[PBEsol ΔSCF on r²SCAN+rVV10 geometries] Ir(111)-(2×2) with 0.25 ML of O in fcc sites, surface Ir atom (bonded to 9 Ir, and to 2 C of the adsorbate; 1.0 Å below the adsorbate-free surface's top heavy atom) beside intact adsorbed CpH, θ = 0.98 nm⁻² (remark: its lab check passed, but had no case like this; a bond of the surface opens): Ir 4f7/2 binding energy (referenced to the Fermi level, calibrated to one measured line) = 60.49 eV, Ir 4f7/2 chemical shift referenced to the substrate's own Ir 4f7/2 line = -0.32 eV